crystal, space group, case, functional, remark, result, experimental value
B2 TiRu, -, at 4.5 GPa, PBEsol, -, computed electronic band gap 0.00 eV, "TiRu (B2, Pm-3m) at ambient pressure: band gap = 0 eV (a metal, no gap)"
cubic CaIn, "Pm3̄m, No. 221", -2% uniaxial strain along [111], r2SCAN, -, electronic DOS in a window of about ±0.2 eV centered on the Fermi energy 0.439 states/eV per atom; avg. Fermi velocity vF 9.582 10⁵ m/s; strain energy Es 3.322 meV atom⁻¹; uniaxial tensile stress (negative in compression) -1.901 GPa, -
orthorhombic HfWO₅, "Pmm2, No. 25", -, HSE06@PBE, -, computed electronic band gap 1.33 eV, -
orthorhombic Hf₂ZrTiO₈, "C222, No. 21", -, r2SCAN, doubtful: it includes the strain energy of another functional's geometry, formation enthalpy -3.71 eV per atom, -
hexagonal Mn₂PAs, "P6̄m2, No. 187", -, r2SCAN, -, net magnetization 1.40 μB per atom, -
rock-salt SnAs, "Fm3̄m, No. 225", -, PET-MAD-S 1.6 (machine-learned potential), without LO-TO splitting, highest optical phonon frequency at Γ 49 cm⁻¹, -
hexagonal In₂SeS, "P6₃mc, No. 186", -, SCAN, -, mh* (harmonic average over directions) 0.243 mₑ, -
B2 MgAu, "Pm3̄m, No. 221", -, BLYP, without LO-TO splitting, highest optical phonon frequency at Γ 183 cm⁻¹, -
trigonal ZnAl₂SnO₆, "P3̄m1, No. 164", -, PBE+D3(BJ), -, computed electronic band gap 0.00 eV, -
trigonal Al₄TeSe₂S, "P3, No. 143", -1% biaxial strain in the (0001) plane, PBE+D3(BJ), -, mh* (harmonic average over directions) 0.473 mₑ; strain energy Es 1.783 meV atom⁻¹; avg. in-plane stress (+ = tension) -1.114 GPa, -
orthorhombic TaW, "Cmmm, No. 65", -4.5% uniaxial strain along [010], PBEsol, -, lowest ω_opt(Γ) (< 0 if imaginary) 129.4 cm⁻¹, -
rhombohedral Ta₃Nb₂C₅, "R3̄m, No. 166", "+2% uniaxial strain along [11-20], other dimensions held", PBEsol, -, electronic DOS in a window of about ±0.2 eV centered on the Fermi energy 0.339 states/eV per atom; strain energy Es 8.237 meV atom⁻¹; uniaxial tensile stress (negative in compression) 11.71 GPa, -